a-ZrO2/a-Al2O3 stack, Al atom (bonded to 5 O at 1.78 to 1.96 Å; 3.5 Å from the defect's centre; 2.3 Å into the amorphous Al2O3 from the interface) at interstitial H (charge +1; 1.8 Å into the amorphous Al2O3 from the interface) in a stack by HSE06 ΔSCF (remark: atoms' shifts narrowly missed their lab check; one small model of the interface; the frozen core made Al's shifts 12% off in test molecules) => ΔEB(Al 2p) referenced to the average line position inside the a-Al2O3 layer without the defect 0.41 eV
C (Fd-3m, No. 227), Al_C-Si_C associate, charge +1, atom: Al with 9 C at 1.78 to 2.17 Å and 1 Si at 2.22 Å, part of the defect by r2SCAN ΔSCF (remark: such values missed their lab check, which had only other elements; one k-point can split like atoms by about 0.3 eV) => Al 2p XPS chemical shift vs. Al on the C site (q = -1) 5.27 eV, initial-state Al 2p binding-energy shift with respect to the Al_C defect with charge -1 5.25 eV, final-state component of the Al 2p CLS (vs. Al_C with q = -1) 0.02 eV
a-Al2O3/a-InGa3Zn2O8 stack, Al atom (bonded to 1 H at 1.64 Å and 3 O at 1.72 to 1.78 Å; bonded to the added H; 1.8 Å into the amorphous Al2O3 from the interface) at an O vacancy with added 2 H (charge +2; 0.1 Å into the amorphous Al2O3 from the interface) in a stack by PBEsol ΔSCF on HSE06 geometries (remark: atoms' shifts narrowly missed their lab check; one small model of the interface; includes a wider rearrangement of the stack; the frozen core made Al's shifts 12% off in test molecules) => ΔEB(Al 2p) relative to the same atom in the defect-free system 0.67 eV, initial-state contribution to the Al 2p core-level shift relative to the same atom without the defect 0.92 eV, final-state (screening) contribution to the Al 2p binding energy shift relative to the same atom in the defect-free structure -0.25 eV
w-AlN, Ge_Al-V_N associate, charge -2, atom: Al with 3 N at 1.88 to 1.91 Å and 1 Ge at 2.36 Å, 2.4 Å from the defect by HSE06 ΔSCF on r2SCAN geometries (remark: such values missed their lab check, which had only other elements) => EB(Al 2p) − EB(Al 2p, perfect crystal) -1.57 eV
Al2O3 on Al0.25Ga0.75N(0001), Al atom (bonded to 4 O at 1.73 to 1.81 Å; 2.2 Å from the defect's centre; 2.6 Å into the amorphous Al2O3 from the interface at the Ga face (0001) of Al0.25Ga0.75N) at an O vacancy (charge +2; 3.0 Å into the amorphous Al2O3 from the interface at the Ga face (0001) of Al0.25Ga0.75N) in a stack by PBEsol ΔSCF on HSE06 geometries (remark: atoms' shifts narrowly missed their lab check; one small model of the interface; the glass has partly ordered; the frozen core made Al's shifts 12% off in test molecules; includes this model's interface dipole) => Al 2p core-level shift (CLS) from the mean binding energy inside the Al0.25Ga0.75N in the absence of the defect 1.60 eV, Al 2p ΔBE (initial-state part, ref. mean BE inside Al0.25Ga0.75N without the defect) 0.98 eV, contribution of final-state effects to the aluminum 2p XPS peak shift from the mean position inside the Al0.25Ga0.75N without the defect 0.62 eV
4H-SiC (P63mc, No. 186), Al_Si-C_Si associate, 4H polytype, charge -1, on the Si site with 4 C at 1.88 to 1.89 Å, atom: Al with 4 C at 1.97 to 2.01 Å, part of the defect by PBEsol ΔSCF on r2SCAN geometries (remark: such values missed their lab check, which had only other elements) => Al 2p XPS chemical shift vs. Al on the Si site (q = -1) 0.00 eV
a-Al2O3/a-In3GaZn2O8 stack, Al atom (bonded to 4 O at 1.72 to 1.85 Å; 2.2 Å from the defect's centre; 2.2 Å into the amorphous Al2O3 from the interface) at an O vacancy (charge +2; 2.1 Å into the amorphous Al2O3 from the interface) in a stack by PBEsol ΔSCF on HSE06 geometries (remark: atoms' shifts narrowly missed their lab check; one small model of the interface; includes a wider rearrangement of the stack; atoms move off their sites; the frozen core made Al's shifts 12% off in test molecules) => ΔEB(Al 2p) relative to the same atom in the defect-free system 1.37 eV, initial-state contribution to the Al 2p core-level shift relative to the same atom without the defect 1.42 eV, final-state (screening) contribution to the Al 2p binding energy shift relative to the same atom in the defect-free structure -0.05 eV
A-type La2O3, Al_La-O_i associate, charge -2, atom: Al with 4 O at 1.77 to 1.82 Å, part of the defect by PBEsol ΔSCF on r2SCAN geometries (remark: such values missed their lab check, which had only other elements) => Al 2p XPS chemical shift vs. Al on the La site (q = 0) -0.24 eV
cubic Y2O3 (Ia-3), Al on Y's site next to F on O's site, charge -1, on the Y site with 6 O at 2.25 to 2.33 Å, atom: Al with 3 O at 1.82 to 1.86 Å and 3 Y at 2.96 to 3.02 Å, part of the defect by PBEsol ΔSCF on r2SCAN geometries (remark: such values missed their lab check, which had only other elements) => Al 2p XPS chemical shift vs. Al on the Y site (q = 0) -1.51 eV
a-Al2O3/a-InGaZnO4 stack, Al atom (bonded to 3 O at 1.68 to 1.74 Å and 1 S at 2.21 Å; bonded to the added S; 2.2 Å into the amorphous Al2O3 from the interface) at an O vacancy with added S (charge 0; 0.3 Å into the amorphous Al2O3 from the interface) in a stack by r2SCAN ΔSCF on HSE06 geometries (remark: atoms' shifts narrowly missed their lab check; one small model of the interface; includes a wider rearrangement of the stack; the frozen core made Al's shifts 12% off in test molecules) => ΔEB(Al 2p) referenced to the average line position inside the a-Al2O3 layer without the defect -0.32 eV
rhombohedral LaAlO3 (R-3c, No. 167), Ti_Al defect, charge +1, atom: Al with 6 O at 1.88 to 1.91 Å, 3.8 Å from the defect by r2SCAN ΔSCF (remark: such values missed their lab check, which had only other elements) => EB(Al 2p) − EB(Al 2p, perfect crystal) 0.09 eV, initial-state contribution to the Al 2p core-level shift relative to the perfect crystal 0.11 eV, final-state contribution to the Al 2p core-level shift relative to the perfect crystal -0.02 eV
Al2O3 on 4H-SiC(0001), Al atom (bonded to 2 O at 1.74 to 1.78 Å and 1 C at 1.90 Å; 2.9 Å from the defect's centre; 0.4 Å into the amorphous Al2O3 from the interface at the C face (000-1) of 4H-SiC) at an O vacancy (charge +2; 1.8 Å into the amorphous Al2O3 from the interface at the C face (000-1) of 4H-SiC) in a stack by r2SCAN ΔSCF on HSE06 geometries (remark: atoms' shifts narrowly missed their lab check; one small model of the interface; includes a wider rearrangement of the stack; atoms move off their sites; the frozen core made Al's shifts 12% off in test molecules) => ΔEB(Al 2p) relative to the same atom in the defect-free system 0.90 eV
Al2O3/Si(001) interface, Al atom (bonded to 4 O at 1.77 to 1.87 Å and 1 P at 2.64 Å; bonded to the added P; 1.5 Å into the amorphous Al2O3 from the interface) at a Si dangling bond (backed by two Si and one O) with P in place of the Si (charge -2; 0.5 Å into the Si from the interface) in a stack by PBEsol ΔSCF on HSE06 geometries (remark: atoms' shifts narrowly missed their lab check; one small model of the interface; includes a wider rearrangement of the stack; the defect has rebonded away from its first site; the frozen core made Al's shifts 12% off in test molecules) => ΔEB(Al 2p) relative to the same atom in the defect-free system -1.11 eV, initial-state contribution to the Al 2p core-level shift relative to the same atom without the defect -0.55 eV, final-state (screening) contribution to the Al 2p binding energy shift relative to the same atom in the defect-free structure -0.56 eV